DFT results

At the rev-vdW-DF2 level, the band of the Si-O stretch of OH bonded to Si (mixed with the bend of OH bonded to Si; motion of the slab's own bonds; one mode per cell) at the reacting site after the step O-H* + SiH2I2 → O-SiH2I* + HI on amorphous SiO₂ surface model (OH coverage = 4.1 nm⁻²) (1.5 nm² cell) (remark: not checked against measurements; one small patch, and a learned potential made the glass; the product may have lower forms) shows an integrated IR absorption intensity per cell, polarised along the surface normal of 49 km/mol.

At the r2SCAN+rVV10 level, the band of the scissor of SbH2 bonded to Ge (one mode per cell) at the reacting site after the step SbH3(g) → SbH2* + H* (at the two atoms of one dimer (bare Ge and bare Ge)) on otherwise H-terminated Si(001)-2×1 (2.4 nm² cell) (remark: not checked against measurements; this method's intensities are noisy on Si and Ge, and weak ones by twofold or more; the product may have lower forms) shows an integrated IR absorption intensity per cell, polarised along the surface normal of 0.2 km/mol.